Relaxed structures from a DFT study of an N vacancy near the interface of Si3N4 on the polar faces of GaN

They can include metastable forms and reference structures, such as a clean host or a free molecule. Learned potentials proposed many of the starting structures, and made any amorphous part.

A periodic cell (Ga75H21N145Si50, net moment 1 μB), relaxed in HSE06:
291
Lattice="11.4786 0 0 -0.4415 11.4701 0 -0.2932 -0.2245 23.9293" pbc="T T T"
H 7.354 10.253 0.022
N 10.234 1.264 0.44
N 0.04 6.677 0.51
N 9.164 4.4 0.667
N 1.756 0.366 0.839
N 7.035 1.943 0.806
N 6.132 4.968 0.765
N 2.202 8.812 0.834
N 10.561 9.631 0.793
N 4.336 11.067 0.78
N 3.889 2.677 0.865
N 3.028 5.678 0.912
N 8.316 7.348 0.924
N 5.271 8.038 0.903
N 7.463 10.385 1.014
Ga 8.777 2.497 1.243
Ga 11.039 4.799 1.23
Ga 10.143 7.829 1.347
Ga 9.276 10.978 1.327
Ga 6.567 0.247 1.433
Ga 0.53 1.655 1.357
Ga 5.738 3.15 1.408
Ga 4.741 6.217 1.424
Ga 1.788 6.989 1.357
Ga 0.873 10.133 1.397
Ga 3.423 0.866 1.471
Ga 2.619 3.976 1.549
Ga 7.856 5.555 1.455
Ga 3.941 9.315 1.492
Ga 7.011 8.597 1.56
N 11.026 4.78 3.211
N 0.389 1.705 3.337
N 8.829 2.481 3.26
N 1.719 7.065 3.345
N 10.127 7.821 3.307
N 9.249 10.918 3.302
N 6.562 0.174 3.393
N 3.506 0.921 3.418
N 5.687 3.237 3.37
N 7.901 5.53 3.373
N 4.834 6.292 3.388
N 3.933 9.341 3.412
N 0.84 10.095 3.367
N 2.611 3.97 3.468
N 7.022 8.593 3.463
Ga 9.26 4.25 3.929
Ga 1.716 0.419 3.995
Ga 10.119 1.216 3.987
Ga 7.046 1.973 3.952
Ga 0.825 3.478 3.984
Ga 6.13 5.006 4.02
Ga 3.047 5.791 3.993
Ga -0.03 6.553 3.967
Ga 8.373 7.315 4.012
Ga 2.146 8.834 4.022
Ga 10.556 9.62 3.977
Ga 7.482 10.407 4.004
Ga 3.947 2.697 4.052
Ga 5.251 8.06 4.057
Ga 4.378 11.13 4.059
N 7.031 1.969 5.926
N 0.825 3.491 5.943
N 9.245 4.26 5.897
N -0.049 6.553 5.928
N 10.548 9.627 5.935
N 1.71 0.436 5.965
N 10.114 1.204 5.951
N 3.929 2.719 5.994
N 6.136 5.014 5.96
N 3.042 5.788 5.954
N 8.361 7.326 5.952
N 5.246 8.075 5.99
N 2.149 8.854 5.969
N 7.474 10.395 5.956
N 4.367 11.138 6.001
Ga 7.91 5.532 6.549
Ga 6.583 0.192 6.599
Ga 3.469 0.942 6.628
Ga 0.399 1.713 6.619
Ga 8.787 2.481 6.571
Ga 5.7 3.225 6.596
Ga 2.595 4.003 6.593
Ga 10.998 4.769 6.581
Ga 4.804 6.281 6.601
Ga 1.723 7.063 6.585
Ga 10.124 7.852 6.586
Ga 7.023 8.607 6.574
Ga 3.913 9.35 6.612
Ga 0.827 10.13 6.619
Ga 9.235 10.893 6.607
N 8.773 2.487 8.528
N 5.683 3.224 8.546
N 11.005 4.778 8.534
N 7.895 5.55 8.49
N 4.802 6.274 8.547
N 1.726 7.073 8.529
N 10.123 7.888 8.539
N 7.009 8.615 8.518
N 6.562 0.183 8.56
N 3.46 0.951 8.58
N 0.402 1.715 8.591
N 2.59 4.005 8.553
N 3.905 9.342 8.551
N 0.828 10.134 8.588
N 9.227 10.896 8.568
Ga 9.219 4.289 9.124
Ga -0.043 6.587 9.136
Ga 8.347 7.34 9.113
Ga 5.246 8.068 9.14
Ga 10.098 1.217 9.188
Ga 7.009 1.968 9.187
Ga 3.91 2.738 9.214
Ga 0.846 3.503 9.236
Ga 6.143 5.005 9.155
Ga 3.024 5.787 9.195
Ga 2.144 8.844 9.218
Ga 7.455 10.385 9.188
Ga 4.333 11.127 9.178
Ga 1.718 0.429 9.278
Ga 10.557 9.664 9.277
N 9.206 4.334 11.048
N 8.349 7.37 11.029
N 10.069 1.237 11.131
N 6.149 4.977 11.107
N 3.01 5.796 11.143
N -0.055 6.627 11.056
N 5.251 8.037 11.076
N 4.287 11.082 11.114
N 7 1.956 11.156
N 3.903 2.75 11.171
N 0.835 3.523 11.232
N 2.149 8.824 11.176
N 7.433 10.388 11.16
N 1.722 0.419 11.256
N 10.558 9.734 11.311
Ga 6.481 0.153 11.721
Ga 8.781 2.559 11.697
Ga 10.967 4.861 11.652
Ga 7.879 5.617 11.712
Ga 4.804 6.242 11.706
Ga 10.093 7.889 11.729
Ga 7.002 8.577 11.701
Ga 3.935 9.271 11.745
Ga 0.36 1.706 11.841
Ga 5.672 3.211 11.775
Ga 1.678 7.045 11.817
Ga 3.494 0.953 11.858
Ga 2.61 4.046 11.921
Ga 9.132 10.995 11.858
Ga 0.932 10.098 12.002
H 3.732 1.107 13.442
H 0.222 1.519 13.386
N 8.946 2.953 13.548
N 6.101 0.02 13.555
N 10.795 5.2 13.585
N 8.083 5.773 13.627
N 5.013 6.091 13.604
N 9.986 7.816 13.626
N 6.974 8.272 13.591
N 1.391 7.135 13.738
N 4.051 8.674 13.739
N 2.94 4.279 13.802
N 9.019 0.006 13.941
N 5.569 3.132 13.877
H -0.018 4.539 14.012
N 1.558 9.819 13.958
H 6.537 3.388 14.099
Si 9.154 4.574 14.076
Si 8.392 7.414 14.148
H 4.261 9.607 14.122
Si 5.487 7.603 14.193
Si -0.228 6.839 14.263
Si 4.542 4.645 14.364
H 0.447 2.66 14.468
Si 2.373 8.343 14.48
H 9.315 10.982 14.491
Si 5.602 1.345 14.59
Si 6.954 11.191 14.626
Si 8.835 1.723 14.715
N 0.547 3.404 15.161
N 7.256 1.384 15.29
Si 2.167 3.919 15.275
Si 0.89 10.604 15.252
N 1.518 0.81 15.513
N 9.201 4.33 15.743
N 10.667 10.657 15.674
N 4.649 0.479 15.909
N 10.098 1.845 15.91
N 3.353 2.75 15.855
N 5.682 7.656 15.904
N 8.454 7.862 15.854
N 6.58 10.186 15.93
N -0.405 6.793 16.011
N 4.683 4.84 16.096
Si 10.609 3.467 16.176
N 2.794 8.053 16.169
Si -0.104 0.812 16.281
Si 3.011 1.189 16.291
H 9.035 5.117 16.354
N 1.934 5.267 16.402
Si 7.025 8.598 16.437
Si 9.791 7.591 16.895
Si 4.365 7.939 16.898
N 1.276 10.032 16.89
Si 5.261 10.879 16.921
Si 4.511 3.352 16.993
H 6.391 2.063 17.078
Si 3.424 5.405 17.21
Si 0.478 5.764 17.155
Si -0.374 10.205 17.294
N 4.234 9.588 17.521
N 11.059 4.224 17.617
Si 2.502 9.178 17.598
N 5.663 2.368 17.728
H 6.798 6.062 17.838
N 2.563 1.367 17.936
N 10.283 8.927 17.931
N -0.151 0.322 18.002
N 9.388 6.442 18.089
N 4.049 6.712 18.101
N 6.816 0.137 18.18
N 3.471 4.013 18.211
N 7.069 8.785 18.15
H 1.99 0.637 18.331
N 0.589 6.769 18.582
H 8.73 2.155 18.687
Si 7.915 6.007 18.795
Si 7.349 10.381 18.875
Si 2.658 2.735 18.957
N 9.647 2.224 19.115
Si 10.046 3.909 19.053
Si 5.867 1.295 19.162
N 8.338 4.442 19.343
N 2.094 8.877 19.332
Si 10.361 0.701 19.419
Si 10.555 6.533 19.375
N 8.96 10.695 19.493
Si 10.085 9.315 19.629
Si 6.485 8.143 19.714
Si 4.258 6.295 19.823
Si 1.588 7.294 19.93
N 4.948 -0.058 19.961
N 1.313 3.048 20.022
N 3.822 2.291 20.113
N 10.922 4.997 20.072
N 5.4 4.916 20.185
N 7.477 6.874 20.242
N 2.549 5.89 20.267
N 9.872 7.794 20.313
N 4.879 7.943 20.267
N 6.623 9.772 20.312
N 6.382 2.495 20.373
Si 7.084 4.065 20.434
N 2.106 0.358 20.558
Si 1.119 4.685 20.616
N -0.049 9.916 20.572
Si 1.695 10.094 20.582
Si 3.749 0.743 20.817
Si 4.877 3.374 20.77
Si 4.762 9.754 20.799
N 10.973 0.95 21.145
Si 1.099 1.644 21.125
H -0.409 10.726 21.091
N 0.676 7.399 21.53
Si 8.668 7.388 21.464
H 0.134 8.261 21.478
N 3.12 9.905 21.669
Si 7.239 10.107 21.913
N 8.361 0.283 22.184
N 7.324 4.333 22.168
N 0.761 4.877 22.308
N 8.171 8.753 22.32
N 4.48 3.64 22.425
N 9.52 6.044 22.354
N 5.512 10.164 22.393
H 7.565 0.826 22.534
N 4.031 0.952 22.495
Si 9.798 1.272 22.494
N 10.05 3.044 22.476
H 5.437 6.125 22.588
Si -0.187 6.275 22.627
N 1.583 2.36 22.656
Si 8.928 4.41 22.828
Si 5.756 4.728 22.945
Si 4.038 10.837 22.958
Si 3.392 2.42 23.081
Si 0.256 3.472 23.115
H 1.956 8.601 23.743
H 10.207 9.393 23.703
H 7.973 7.276 23.844
H 5.018 7.866 23.815

A periodic cell (Ga75H21N145Si50, charge -1), relaxed in HSE06:
291
Lattice="11.4786 0 0 -0.4415 11.4701 0 -0.2932 -0.2245 23.9293" pbc="T T T"
H 7.522 10.298 0.004
N 10.163 1.228 0.203
Ga 0.564 1.433 0.385
N 0.153 6.65 0.527
N 9.427 4.367 0.616
N 1.919 0.346 0.82
N 7.143 1.992 0.813
N 6.293 5.06 0.774
N 2.303 8.859 0.84
N 10.672 9.666 0.788
N 4.395 11.138 0.797
N 3.225 5.806 0.883
N 8.451 7.381 0.93
N 5.395 8.131 0.92
N 4.098 2.757 0.978
N 7.545 10.423 1.001
Ga 8.9 2.496 1.198
Ga 11.243 4.824 1.3
Ga 1.92 7.041 1.346
Ga 9.345 11 1.305
Ga 6.644 0.293 1.406
Ga 8.038 5.572 1.432
Ga 4.921 6.313 1.442
Ga 10.268 7.852 1.359
Ga 0.979 10.154 1.44
Ga 3.533 0.962 1.5
Ga 5.921 3.242 1.455
Ga 2.792 4.121 1.535
Ga 4.043 9.379 1.502
Ga 7.134 8.637 1.56
N 8.929 2.512 3.231
N 11.127 4.823 3.25
N 0.491 1.759 3.336
N 1.816 7.105 3.337
N 10.232 7.862 3.312
N 9.339 10.96 3.279
N 6.646 0.21 3.378
N 3.588 0.97 3.431
N 5.808 3.291 3.407
N 2.7 4.028 3.439
N 8.024 5.56 3.355
N 4.941 6.34 3.406
N 4.021 9.385 3.422
N 0.932 10.138 3.38
N 7.124 8.631 3.465
Ga 10.259 1.268 3.948
Ga 7.154 2.003 3.946
Ga 9.363 4.266 3.931
Ga 1.766 0.503 3.967
Ga 4.039 2.752 4.035
Ga 0.919 3.477 3.973
Ga 6.245 5.058 4.026
Ga 3.143 5.836 3.997
Ga 0.071 6.592 3.98
Ga 8.474 7.349 4.007
Ga 2.235 8.876 4.027
Ga 10.64 9.668 3.974
Ga 7.572 10.454 3.994
Ga 5.347 8.112 4.062
Ga 4.459 11.179 4.057
N 10.176 1.232 5.944
N 7.101 1.995 5.923
N 9.313 4.284 5.899
N 0.019 6.588 5.935
N 8.43 7.355 5.948
N 10.611 9.659 5.931
N 7.541 10.427 5.949
N 1.779 0.465 5.965
N 3.996 2.759 5.982
N 0.902 3.531 5.951
N 6.212 5.052 5.965
N 3.112 5.823 5.954
N 5.314 8.112 5.994
N 2.214 8.883 5.971
N 4.434 11.173 6
Ga 6.648 0.221 6.595
Ga 3.529 0.978 6.614
Ga 0.462 1.744 6.598
Ga 8.856 2.501 6.567
Ga 5.768 3.256 6.583
Ga 2.66 4.036 6.594
Ga 11.069 4.796 6.577
Ga 7.983 5.56 6.552
Ga 4.873 6.315 6.599
Ga 1.788 7.094 6.588
Ga 10.189 7.886 6.586
Ga 7.091 8.639 6.571
Ga 3.976 9.386 6.609
Ga 0.89 10.167 6.611
Ga 9.298 10.929 6.601
N 8.811 2.506 8.527
N 5.724 3.246 8.536
N 11.042 4.801 8.532
N 7.937 5.573 8.491
N 4.84 6.297 8.544
N 1.761 7.094 8.53
N 10.159 7.912 8.539
N 7.048 8.637 8.515
N 3.941 9.366 8.547
N 6.602 0.203 8.557
N 3.503 0.978 8.571
N 0.439 1.739 8.583
N 2.632 4.029 8.555
N 0.864 10.155 8.583
N 9.263 10.916 8.567
Ga 9.257 4.306 9.119
Ga 6.18 5.024 9.149
Ga -0.012 6.608 9.137
Ga 8.383 7.363 9.114
Ga 5.282 8.091 9.134
Ga 10.137 1.236 9.183
Ga 7.043 1.987 9.185
Ga 3.95 2.761 9.211
Ga 0.881 3.523 9.229
Ga 3.058 5.809 9.196
Ga 2.177 8.866 9.212
Ga 7.49 10.406 9.19
Ga 4.369 11.151 9.172
Ga 1.755 0.454 9.262
Ga 10.592 9.686 9.279
N 9.216 4.341 11.041
N 8.354 7.382 11.029
N 10.082 1.245 11.127
N 6.159 4.987 11.1
N 3.013 5.812 11.141
N -0.059 6.639 11.055
N 5.256 8.048 11.067
N 4.298 11.095 11.106
N 1.737 0.433 11.235
N 7.008 1.965 11.154
N 3.918 2.767 11.166
N 0.843 3.535 11.226
N 2.154 8.834 11.165
N 7.438 10.399 11.162
N 10.565 9.745 11.313
Ga 6.485 0.165 11.732
Ga 8.79 2.566 11.686
Ga 10.971 4.869 11.653
Ga 7.887 5.624 11.705
Ga 4.81 6.249 11.697
Ga 10.091 7.903 11.742
Ga 7.002 8.587 11.703
Ga 3.936 9.283 11.735
Ga 0.376 1.714 11.829
Ga 5.683 3.224 11.783
Ga 1.67 7.057 11.816
Ga 3.503 0.968 11.852
Ga 2.615 4.058 11.918
Ga 9.135 11.006 11.864
Ga 0.939 10.116 11.99
H 3.705 1.12 13.434
H 0.242 1.505 13.372
N 8.924 2.946 13.535
N 6.073 0.029 13.563
N 10.762 5.195 13.58
N 8.052 5.757 13.622
N 4.99 6.087 13.592
N 9.936 7.813 13.634
N 6.935 8.265 13.586
N 1.332 7.149 13.73
N 4.014 8.675 13.712
N 2.913 4.287 13.798
N 8.978 0.001 13.933
N 5.546 3.14 13.887
N 1.542 9.839 13.921
H -0.049 4.537 14.013
H 6.509 3.399 14.124
Si 9.126 4.563 14.075
H 4.222 9.602 14.11
Si 8.341 7.399 14.155
Si 5.44 7.604 14.181
Si -0.283 6.832 14.273
H 0.429 2.644 14.45
Si 4.509 4.653 14.37
Si 2.329 8.353 14.456
H 9.285 10.98 14.481
Si 5.574 1.351 14.608
Si 6.918 11.185 14.644
Si 8.803 1.716 14.701
N 0.518 3.396 15.134
Si 0.856 10.589 15.226
N 7.232 1.384 15.301
Si 2.131 3.924 15.27
N 1.488 0.788 15.538
N 10.619 10.631 15.587
N 9.168 4.293 15.739
N 3.311 2.751 15.849
N 4.607 0.494 15.912
N 10.079 1.825 15.879
N 5.594 7.657 15.886
N 8.359 7.804 15.863
N 6.531 10.179 15.946
N 10.969 6.739 16.014
N 4.627 4.852 16.1
N 2.723 8.067 16.125
Si -0.147 0.766 16.247
Si 10.592 3.445 16.159
Si 2.971 1.199 16.318
H 8.967 5.05 16.379
N 1.874 5.283 16.376
Si 6.94 8.569 16.445
N 1.173 9.969 16.849
Si 9.659 7.479 16.93
Si 4.275 7.951 16.875
Si 5.19 10.881 16.933
Si 4.459 3.368 17.002
H 6.357 2.099 17.145
Si 0.421 5.758 17.148
Si 3.354 5.416 17.21
Si -0.484 10.121 17.21
N 4.136 9.601 17.497
N 11.049 4.193 17.605
Si 2.417 9.171 17.591
N 5.604 2.394 17.765
N 11.242 0.235 17.928
N 10.162 8.866 17.881
N 2.531 1.369 17.978
H 6.697 5.805 17.957
N 9.232 6.329 18.135
N 3.901 6.763 18.076
N 6.92 8.729 18.15
N 6.675 0.117 18.213
N 3.378 4.011 18.183
H 1.926 0.651 18.349
H 8.791 2.18 18.271
N 0.452 6.795 18.556
N 9.568 2.175 18.926
Si 7.198 10.328 18.87
Si 2.709 2.725 19.028
Si 10.043 3.868 19.031
Si 7.771 5.805 18.961
Si 5.725 1.313 19.227
Si 10.203 0.627 19.26
N 1.991 8.911 19.33
Si 10.446 6.469 19.371
N 8.83 10.624 19.391
N 8.412 4.333 19.522
Si 9.988 9.276 19.577
Si 6.354 8.08 19.726
Si 4.082 6.333 19.819
Si 1.44 7.339 19.91
N 4.827 -0.079 20.028
N 4.021 2.309 20.065
N 10.94 4.942 20.068
N 1.418 3.038 20.181
N 5.121 5.091 20.157
N 2.379 5.936 20.212
N 7.39 6.86 20.285
N 9.805 7.763 20.299
N 4.723 7.97 20.264
N 6.503 9.711 20.312
N 6.471 2.444 20.422
N -0.15 9.925 20.521
N 2.006 0.426 20.612
Si 1.116 4.708 20.608
Si 1.596 10.142 20.592
Si 5.075 3.54 20.699
Si 4.628 9.732 20.812
Si 3.672 0.819 20.873
N 10.742 0.912 20.921
Si 7.788 3.409 20.862
H -0.559 10.734 21
Si 0.833 1.617 21.106
N 0.603 7.423 21.544
Si 8.604 7.361 21.46
H 0.003 8.244 21.51
N 2.988 9.944 21.721
N 9.11 2.909 21.947
Si 7.101 10.017 21.902
N 8.187 0.175 22.07
Si 9.55 1.26 22.239
N 7.32 4.534 22.185
H 7.384 0.743 22.347
N 0.835 4.868 22.326
N 8.083 8.704 22.341
N 4.776 3.674 22.422
N 9.568 6.047 22.371
N 5.391 10.116 22.407
N 3.952 1.042 22.553
Si -0.151 6.245 22.641
N 0.63 2.133 22.711
H 5.375 6.289 22.682
Si 8.906 4.449 22.809
Si 5.838 4.909 22.924
Si 3.963 10.882 22.971
Si 3.695 2.631 23.181
Si 1.446 3.541 23.186
H 2.051 8.68 23.749
H 10.349 9.42 23.698
H 5.132 7.961 23.832
H 8.094 7.342 23.852

A periodic cell (Ga75H21N145Si50, charge -2, net moment 1 μB), relaxed in HSE06:
291
Lattice="11.4786 0 0 -0.4415 11.4701 0 -0.2932 -0.2245 23.9293" pbc="T T T"
H 7.456 10.36 0.011
N 10.144 1.242 0.228
N 0.142 6.617 0.538
Ga 0.522 1.672 0.571
N 9.33 4.381 0.628
N 7.123 1.99 0.825
N 6.274 5.074 0.77
N 2.268 8.886 0.847
N 10.655 9.666 0.789
N 4.38 11.132 0.798
N 1.849 0.442 0.867
N 4.128 2.751 0.944
N 3.222 5.848 0.911
N 8.44 7.395 0.935
N 5.387 8.147 0.926
N 7.528 10.442 1.011
Ga 8.874 2.505 1.193
Ga 11.216 4.654 1.306
Ga 1.886 7.048 1.347
Ga 10.274 7.833 1.348
Ga 9.338 11.016 1.289
Ga 6.62 0.303 1.424
Ga 5.91 3.254 1.449
Ga 2.761 4.114 1.448
Ga 8.013 5.588 1.437
Ga 4.913 6.328 1.444
Ga 0.952 10.214 1.418
Ga 3.513 0.982 1.477
Ga 4.017 9.378 1.504
Ga 7.128 8.654 1.557
N 8.906 2.521 3.244
N 0.469 1.768 3.349
N 11.091 4.832 3.289
N 1.793 7.115 3.345
N 10.217 7.871 3.312
N 9.324 10.968 3.277
N 6.629 0.218 3.394
N 3.579 0.98 3.425
N 5.793 3.304 3.409
N 2.682 4.032 3.395
N 8.003 5.572 3.366
N 4.932 6.351 3.414
N 4.005 9.391 3.427
N 0.917 10.15 3.375
N 7.111 8.642 3.467
Ga 1.756 0.511 3.947
Ga 10.235 1.277 3.946
Ga 7.136 2.014 3.944
Ga 9.343 4.277 3.94
Ga 4.017 2.769 4.01
Ga 0.904 3.497 3.956
Ga 6.23 5.067 4.027
Ga 3.125 5.834 3.961
Ga 0.048 6.593 3.975
Ga 8.462 7.358 4.002
Ga 2.213 8.883 4.018
Ga 10.627 9.676 3.961
Ga 7.561 10.463 3.99
Ga 5.333 8.12 4.059
Ga 4.439 11.188 4.054
N 10.163 1.237 5.949
N 7.088 2 5.929
N 0.894 3.536 5.949
N 9.295 4.289 5.915
N 3.1 5.826 5.939
N 0.006 6.596 5.943
N 10.599 9.666 5.928
N 1.769 0.471 5.96
N 3.983 2.767 5.972
N 6.2 5.058 5.971
N 8.419 7.361 5.952
N 5.304 8.12 5.997
N 2.203 8.889 5.971
N 7.53 10.432 5.952
N 4.421 11.178 6.002
Ga 6.636 0.226 6.59
Ga 3.517 0.987 6.602
Ga 0.453 1.751 6.585
Ga 8.842 2.506 6.567
Ga 5.753 3.261 6.575
Ga 2.65 4.043 6.582
Ga 11.058 4.801 6.568
Ga 7.97 5.567 6.552
Ga 4.857 6.319 6.587
Ga 1.779 7.097 6.575
Ga 10.18 7.893 6.581
Ga 7.081 8.645 6.567
Ga 3.963 9.391 6.603
Ga 0.879 10.174 6.601
Ga 9.289 10.934 6.597
N 8.803 2.508 8.532
N 5.716 3.248 8.535
N 11.036 4.803 8.531
N 7.929 5.577 8.495
N 4.832 6.3 8.541
N 1.756 7.097 8.525
N 10.152 7.915 8.54
N 7.042 8.64 8.517
N 3.935 9.369 8.546
N 6.595 0.205 8.557
N 3.496 0.981 8.567
N 0.432 1.741 8.58
N 2.626 4.032 8.551
N 0.857 10.158 8.58
N 9.257 10.917 8.568
Ga 9.25 4.309 9.115
Ga 6.172 5.027 9.143
Ga -0.017 6.61 9.129
Ga 8.377 7.366 9.112
Ga 5.275 8.093 9.128
Ga 10.132 1.238 9.178
Ga 7.035 1.989 9.18
Ga 3.943 2.764 9.204
Ga 0.876 3.525 9.22
Ga 3.051 5.812 9.189
Ga 2.17 8.868 9.204
Ga 7.484 10.409 9.186
Ga 4.362 11.154 9.166
Ga 1.749 0.456 9.253
Ga 10.586 9.688 9.274
N 9.214 4.341 11.041
N 8.353 7.381 11.029
N 10.08 1.244 11.124
N 6.157 4.986 11.098
N 3.011 5.811 11.139
N -0.059 6.638 11.051
N 5.255 8.047 11.065
N 4.296 11.096 11.103
N 1.734 0.432 11.231
N 7.006 1.965 11.153
N 3.915 2.767 11.163
N 0.842 3.535 11.223
N 2.152 8.835 11.162
N 7.437 10.398 11.161
N 10.563 9.744 11.313
Ga 10.971 4.869 11.648
Ga 6.484 0.164 11.729
Ga 8.789 2.564 11.684
Ga 7.886 5.622 11.703
Ga 4.808 6.249 11.694
Ga 10.092 7.901 11.739
Ga 7.002 8.585 11.7
Ga 3.936 9.282 11.731
Ga 3.501 0.967 11.847
Ga 0.374 1.713 11.825
Ga 5.681 3.223 11.779
Ga 1.669 7.057 11.811
Ga 2.614 4.057 11.915
Ga 9.135 11.005 11.861
Ga 0.939 10.116 11.988
H 3.702 1.114 13.429
H 0.243 1.5 13.368
N 8.931 2.94 13.535
N 6.079 0.026 13.561
N 10.769 5.19 13.577
N 8.057 5.751 13.622
N 4.992 6.083 13.59
N 9.941 7.806 13.632
N 6.942 8.258 13.583
N 1.337 7.146 13.726
N 4.02 8.672 13.709
N 2.919 4.279 13.795
N 8.986 -0.004 13.933
N 5.551 3.134 13.884
N 1.544 9.834 13.92
H -0.042 4.532 14.009
H 6.515 3.393 14.117
Si 9.133 4.557 14.075
H 4.226 9.598 14.108
Si 8.347 7.392 14.155
Si 5.446 7.599 14.179
Si -0.276 6.827 14.273
H 0.437 2.635 14.447
Si 4.514 4.647 14.369
Si 2.334 8.349 14.454
H 9.293 10.974 14.48
Si 5.581 1.345 14.61
Si 6.925 11.18 14.641
Si 8.813 1.711 14.702
N 0.526 3.389 15.128
Si 0.861 10.581 15.231
N 7.241 1.379 15.298
Si 2.14 3.914 15.268
N 1.494 0.78 15.542
N 10.625 10.624 15.595
N 9.179 4.287 15.738
N 3.32 2.738 15.843
N 4.617 0.483 15.909
N 10.088 1.818 15.88
N 5.605 7.651 15.882
N 8.37 7.796 15.862
N 6.54 10.17 15.939
N 10.98 6.733 16.012
N 4.633 4.841 16.097
N 2.731 8.06 16.119
Si 10.603 3.438 16.159
Si -0.14 0.758 16.258
Si 2.98 1.188 16.32
H 8.98 5.042 16.382
N 1.884 5.274 16.37
Si 6.951 8.562 16.445
Si 9.672 7.471 16.934
Si 4.282 7.941 16.869
N 1.184 9.958 16.85
Si 5.203 10.871 16.936
Si 4.466 3.355 17
H 6.371 2.093 17.136
Si 0.433 5.75 17.149
Si 3.36 5.403 17.212
Si -0.472 10.113 17.218
N 4.147 9.59 17.49
N 11.064 4.184 17.602
Si 2.427 9.16 17.597
N 5.615 2.382 17.755
N -0.222 0.226 17.937
H 6.725 5.792 17.947
N 10.173 8.858 17.884
N 2.546 1.352 17.98
N 9.253 6.317 18.134
N 3.908 6.754 18.067
N 6.938 8.725 18.147
N 6.694 0.107 18.208
N 3.38 3.993 18.176
H 8.812 2.164 18.295
H 1.945 0.632 18.352
N 0.471 6.786 18.553
N 9.599 2.163 18.937
Si 7.219 10.321 18.874
Si 2.721 2.708 19.037
Si 10.069 3.855 19.04
Si 7.792 5.79 18.961
Si 5.738 1.305 19.225
Si 10.23 0.619 19.287
N 2.006 8.899 19.332
Si 10.468 6.455 19.374
N 8.851 10.615 19.398
N 8.436 4.319 19.519
Si 10.006 9.264 19.586
Si 6.379 8.069 19.726
Si 4.101 6.321 19.81
Si 1.457 7.325 19.919
N 4.846 -0.1 20.016
N 4.052 2.292 20.054
N 10.966 4.93 20.067
N 5.144 5.076 20.115
N 1.43 3.019 20.181
N 2.402 5.924 20.206
N 7.415 6.849 20.279
N 9.826 7.749 20.298
N 4.746 7.957 20.253
N 6.528 9.698 20.314
N 6.5 2.434 20.404
N -0.13 9.916 20.523
N 2.031 0.416 20.63
Si 1.139 4.69 20.621
Si 1.619 10.132 20.602
Si 5.107 3.534 20.686
Si 4.651 9.716 20.814
Si 3.701 0.802 20.872
N 10.765 0.899 20.947
Si 7.811 3.399 20.867
H -0.537 10.722 21.01
Si 0.857 1.606 21.155
Si 8.632 7.335 21.465
N 0.62 7.399 21.546
H 0.015 8.215 21.515
N 3.014 9.921 21.721
Si 7.132 9.998 21.906
N 9.116 2.898 21.965
N 8.215 0.155 22.082
N 7.332 4.545 22.161
Si 9.578 1.253 22.279
N 0.882 4.852 22.332
N 8.109 8.682 22.337
H 7.41 0.72 22.361
N 4.828 3.664 22.401
N 9.589 6.026 22.368
N 5.419 10.086 22.41
N 4.026 1.014 22.538
N 0.646 2.135 22.745
Si -0.125 6.21 22.666
H 5.388 6.286 22.662
Si 8.898 4.445 22.827
Si 5.856 4.909 22.92
Si 3.996 10.863 22.973
Si 3.736 2.611 23.138
Si 1.553 3.509 23.152
H 10.331 9.424 23.699
H 5.123 7.975 23.837
H 2.027 8.691 23.756
H 8.084 7.354 23.857
